First-principles data

## underdense amorphous InGaZnO4 of density 5.24 g/cm³, O atom (bonded to 2 In and 1 Ga at 1.83 to 2.15 Å), quenched structure 1, no defects
LAK on r²SCAN geometries results
remark: such values missed their lab check; a learned potential made the glass
¹⁷O quadrupole coupling constant (C_Q): 4.54 MHz